DFT results

Formula & Symmetry & Case & Method & Remark & Result \\
\hline
AlNi3 & Pm-3m, #221 & L1_2 phase, under uniaxial tensile stress along [111] & PBEsol & - & volume change (at 1% tensile strain) 0.6 %; volume change (at 2.5% tensile strain) 1.5 %; volume change (at 5% tensile strain) 3.2 %; volume change (at 7.5% tensile strain) 4.8 %; volume change (at 10% tensile strain) 6.6 % \\
Sn & I41/amd, #141 & β-Sn structure, shear on the (010) plane in the [100] direction, all other stress components relaxed & r2SCAN & - & volume change (at 1.4% shear strain) 0.0 %; volume change (at 3.5% shear strain) 0.0 %; volume change (at 7% shear strain) 0.1 %; volume change (at 10.5% shear strain) 0.2 %; volume change (at 12.2% shear strain) 0.3 %; volume change (at 14% shear strain) 0.4 % \\
AlTi2N & P63/mmc, #194 & MAX phase, relaxed shear along [1-100] on (0001) & r2SCAN & - & volume change (at 13.1% shear strain) 1.2 %; volume change (at 13.6% shear strain) 1.2 %; volume change (at 14% shear strain) 1.3 % \\
Ge3N4 & P63/m, #176 & β-Si3N4 type, pure shear stress on the (0001) plane in the [-12-10] direction & r2SCAN & - & volume change (at 21% shear strain) -1.9 %; volume change (at 24.5% shear strain) -2.8 %; volume change (at 24.9% shear strain) -3.0 % \\
Al2Pt & Fm-3m, #225 & cubic fluorite phase, isotropic in-plane tensile strain in (110), stress-free along the normal & r2SCAN & - & volume change (at 0.8% biaxial strain) 0.7 %; volume change (at 2% biaxial strain) 1.5 %; volume change (at 3% biaxial strain) 1.9 % \\
Ru & Fm-3m, #225 & under uniaxial strain perpendicular to (110), in-plane lattice parameters fixed & r2SCAN & run without spin, though a magnetic state lies lower at the highest stress & volume change (at 1.2% tensile strain) 1.2 %; volume change (at 3% tensile strain) 3.0 % \\
ZrO2 & Pca21, #29 & polar orthorhombic cell, lattice parameters b < c < a, [001] uniaxial tension, remaining stresses fully relaxed & r2SCAN & - & volume change (at 8.8% tensile strain) 4.1 %; volume change (at 10% tensile strain) 3.9 % \\
GaSb & F-43m, #216 & compressive loading in the [100] direction, uniaxial stress state & r2SCAN & - & volume change (at 0.8% compressive strain) -0.3 %; volume change (at 2% compressive strain) -0.8 %; volume change (at 4% compressive strain) -1.5 %; volume change (at 6% compressive strain) -2.1 %; volume change (at 8% compressive strain) -2.8 %; volume change (at 10% compressive strain) -3.4 % \\